First-principles data

The (110) surface plane of orthorhombic PdRuSbTe3 (space group Pca2_1, orthorhombic) was studied in r2SCAN+rVV10, where its WF equals 4.90 eV.